## Pt2Mo-type VNi2 (space group Immm), shear strain of +4.5% between the [010] and [100] directions
r2SCAN results
DOS within ~0.2 eV of E_F: 0.818 states/eV per atom
average band velocity magnitude at E_F: 3.626 10⁵ m/s
ΔE vs. the undeformed cell: 10.11 meV atom⁻¹
shear stress: 6.471 GPa

## Li6PO5Br (space group F-43m), +1.5% biaxial strain in the (001) plane, other dimensions held
SevenNet-0 (machine-learned potential) results
ΔE vs. the undeformed cell: 2.005 meV atom⁻¹
average in-plane stress (tensile positive): 1.815 GPa